First-principles data

[DFT-PBEsol] half-Heusler BiLuPt: density of states N(E) averaged over approximately EF ± 0.4 eV = 0.087 states/eV per atom
[DFT-PBE] FeB-type titanium monosilicide (Pnma): density of states N(E) averaged over approximately EF ± 0.4 eV = 0.399 states/eV per atom